First-principles data

Crystal, Space group, System, lab value, Functional, Remark, Result
SrZnSeTe, R3m, -, -, DFT (PBEsol), -, volume 26.6 Å³/atom
CaCuOS, Pmmm, -, -, LAK, doubtful, density of states within about 0.2 eV of the Fermi level 0.198 states/eV per atom
Cd3CTe, Pmmm, -, -, MACE-MPA-0 (machine-learned potential), doubtful: it relaxed to a cell whose proportions differ from the given one's by over 8%, lowest optical phonon at the zone centre (negative if imaginary) 25.40 cm⁻¹
NiRhCo2, P3m1, on the lattice of RuRhCo2, -, revPBE, -, calculated band gap 0.00 eV
W7Re, P-4m2, -, -, PET-MAD-S 1.6 (machine-learned potential), without LO-TO splitting, top optical phonon 234 cm-1
Ta3WSi2, C2, -, -, AM05, -, calculated band gap 0.00 eV
NaAgO, F-43m, +2% biaxial strain in the (001) plane, -, DFT (PBEsol), without LO-TO splitting, top optical phonon 244 cm-1
ordered Mo3Al0.5Ga0.5, Pm-3, -, -, DFT (PBE), -, volume 15.3 Å³/atom
L12 TiPd3, Pm-3m, on the lattice of TiZn3, -, DFT (PBEsol), without LO-TO splitting, top optical phonon 221 cm-1
TiSnO4, Pnc2, -0.8% uniaxial strain along [010], -, HSE03, -, calculated smallest direct gap 4.217 eV
zincblende CuBr, -, -, hole mass 1.4 m_e (weighted average), DFT (PBEsol), -, hole mass (harmonic mean over directions) 0.360 m_e
PdSb2, C2/c, -, -, rVV10, doubtful: it includes the strain energy of another functional's geometry, energy of formation -0.14 eV/atom
Mg2Cd, Fm-3m, on the lattice of Mg2Sn, -, r2SCAN meta-GGA, -, calculated band gap 0.00 eV
ThAu2Al2, P4/nmm, -0.75% biaxial strain in the (110) plane, -, r2SCAN meta-GGA, -, volume 20.0 Å³/atom
Sr2TiPbO6, P4/mmm, -, -, SevenNet-0 (machine-learned potential), -, energy of formation -2.38 eV/atom
SnBr2, Pnma, -, -, GLLB-SC, -, mean electron mass 1.02 m_e
ordered Si0.5Ge0.5, R-3m, -, -, DFT-LDA, -, lowest optical phonon at the zone centre (negative if imaginary) 76.49 cm⁻¹
InGaCdO4, R3m, on the lattice of InGaZnO4, -, DFT-LDA, -, calculated band gap 1.13 eV
AgBiF4, Cmmm, -, -, RPBE, doubtful, hole mass (harmonic mean over directions) 4.629 m_e
NaBaZrBiO6, P4/nmm, -1% uniaxial strain along [110], -, r2SCAN meta-GGA, -, calculated band gap 2.02 eV
VTa3Si4, Pmm2, -, -, rev-vdW-DF2, -, density of states within about 0.2 eV of the Fermi level 0.394 states/eV per atom
TiTaN, Cmmm, -, -, DFT (PBE), -, density 10.33 g/cm³; mean distance to the nearest neighbour 2.083 Å; lattice constant a 7.009 Å; lattice constant b 7.246 Å; lattice constant c 3.074 Å; mean distance from the Ta site to its 3 nearest neighbours 2.143 Å
Cd2ZnS2Se, Imm2, +1% uniaxial strain along [100], -, PET-OMat-S (machine-learned potential), -, "energy relative to the unstrained cell 0.451 meV/atom; uniaxial stress, positive in tension 0.562 GPa"
Ruddlesden-Popper Sr2TiO4, I4/mmm, +1% biaxial strain in the (110) plane, -, DFT (PBE), doubtful, mean electron mass 0.64 m_e